Calculated properties

Q: What does DD-RSH-CAM give for F on S's site in Zn4Se3S (space group P-43m)?
A: The (+/-) transition level above the valence band is 2.57 eV and the (+/-) transition level below the conduction band is 0.67 eV.

Q: What does HSE06 hybrid DFT give for Mg on In's site in In2Se3 (space group Imm2) (remark: further charges may be stable)?
A: The (0/-) acceptor level above the valence band is 0.36 eV and the (0/-) acceptor level below the conduction band is 0.78 eV.

Q: What does HSE06 hybrid DFT give for Te vacancy in Cd4Te3S (space group Pmm2) (site 1c at 0.5 0 0.27) (remark: further charges may be stable)?
A: The (2+/0) transition level above the valence band is 1.02 eV and the (2+/0) transition level below the conduction band is 0.33 eV.

Task: estimate the r²SCAN with HSE06 band edges result for a missing As atom in chalcopyrite CdSiAs₂.
Answer: (+/0) donor level above the valence band 0.24 eV, (+/0) donor level below the conduction band 1.19 eV, (0/-) acceptor level above the valence band 0.48 eV and (0/-) acceptor level below the conduction band 0.94 eV

Task: estimate the DD-RSH-CAM result for an In-on-Zn antisite defect in ZnInAlO₄ (space group Cmcm, #63).
Answer: (+/0) donor level above the valence band 4.85 eV and (+/0) donor level below the conduction band 0.03 eV

Q: What does r²SCAN with HSE06 band edges give for a missing Mg atom in Ba₄MgSi₂N₆ (space group Fddd, #70)?
A: The (0/-) acceptor level above the valence band is 0.77 eV, the (0/-) acceptor level below the conduction band is 1.79 eV, the (-/2-) double acceptor level above the valence band is 1.19 eV and the (-/2-) double acceptor level below the conduction band is 1.36 eV.

Q: What does DD-RSH-CAM give for Si on Mg's site in akimotoite (MgSiO3) (space group R-3)?
A: The (-/2-) double acceptor level above the valence band is 9.04 eV and the (-/2-) double acceptor level below the conduction band is 1.16 eV.

Q: What does HSE06 hybrid DFT give for Li on the Hg site in ordered Hg₀.₅Zn₀.₅S (space group P4̄m2, #115)?
A: The (+/-) transition level above the valence band is 0.27 eV and the (+/-) transition level below the conduction band is 1.27 eV.

Q: What does HSE06 hybrid DFT give for C on the Sb site in CaZn₂Sb₂ (space group P3̄m1, #164)?
A: The (0/-) acceptor level above the valence band is 0.00 eV and the (0/-) acceptor level below the conduction band is 0.50 eV.

Task: estimate the DD-RSH-CAM result for a missing O atom in Ga₂GeO₅ (space group Pnnm, #58) (on the 4g position, fractional coordinates 0.07, 0.14, 0) (remark: further charges may be stable; The perfect crystal gains by a distortion that a defect or a carrier set off in another calculation, so it is probably unstable at 0 K, and these numbers are for the undistorted form).
Answer: (2+/0) transition level above the valence band 4.90 eV and (2+/0) transition level below the conduction band 1.57 eV

Q: What does r2SCAN meta-GGA give for C on N's site next to Mn on Ga's site in wurtzite GaN (space group P63mc)?
A: The (+/0) donor level above the valence band is 1.14 eV, the (0/-) acceptor level above the valence band is 1.54 eV and the (-/2-) double acceptor level above the valence band is 2.76 eV.

Task: estimate the HSE06 hybrid DFT result for In on the Sn site in ZrSnS₃ (space group Pnma, #62).
Answer: (+/0) donor level above the valence band 0.69 eV, (+/0) donor level below the conduction band 0.83 eV, (0/-) acceptor level above the valence band 0.79 eV and (0/-) acceptor level below the conduction band 0.74 eV